Calculated properties

Y5Zr3Ni16As12 (P-62m) / r2SCAN meta-GGA / number of electrons in occupied 4s states per As atom: 1.5 / occupied As 4s band centre relative to EF: -12.42 eV / number of electrons in occupied 4p states per As atom: 3.9 / occupied As 4p band centre relative to EF: -4.70 eV
Ru2PdGa3 (P4/mmm) / r2SCAN meta-GGA / number of electrons in occupied 4d states per Ru atom: 7.5 / occupied Ru 4d band centre relative to EF: -2.15 eV / number of electrons in occupied 4d states per Pd atom: 9.3 / occupied Pd 4d band centre relative to EF: -3.65 eV / number of electrons in occupied 4s states per Ga atom: 0.9 / occupied Ga 4s band centre relative to EF: -7.66 eV
Cs2PdCl2F2 (Cmmm) / r2SCAN+rVV10 / number of electrons in occupied 2p states per F atom: 5.7 / DOS-weighted average of E − E_VBM over occupied F 2p states: -3.58 eV
Mg4PdAu5 (C2/m) / r2SCAN meta-GGA / number of electrons in occupied 4d states per Pd atom: 9.6 / occupied Pd 4d band centre relative to EF: -2.77 eV / number of electrons in occupied 5d states per Au atom: 9.8 / occupied Au 5d band centre relative to EF: -4.94 eV
CuZnGa3 (P-1) / r2SCAN meta-GGA / number of electrons in occupied 4p states per Ga atom: 2.5 / occupied Ga 4p band centre relative to EF: -3.73 eV
AgPd(IO3)3 (P-1) / r2SCAN meta-GGA / number of electrons in occupied 4d states per Ag atom: 9.9 / DOS-weighted average of E − E_VBM over occupied Ag 4d states: -1.40 eV / number of electrons in occupied 4d states per Pd atom: 8.5 / DOS-weighted average of E − E_VBM over occupied Pd 4d states: -1.62 eV / number of electrons in occupied 5p states per I atom: 2.2 / DOS-weighted average of E − E_VBM over occupied I 5p states: -6.01 eV
C6H5Cl3KNO5Ru (P-1) / r2SCAN+rVV10 / number of electrons in occupied 3p states per Cl atom: 5.5 / DOS-weighted average of E − E_VBM over occupied Cl 3p states: -2.35 eV
CaCu2Si2 (I4/mmm) / r2SCAN meta-GGA / number of electrons in occupied 3d states per Cu atom: 9.7 / occupied Cu 3d band centre relative to EF: -3.62 eV / number of electrons in occupied 3p states per Si atom: 3.5 / occupied Si 3p band centre relative to EF: -3.17 eV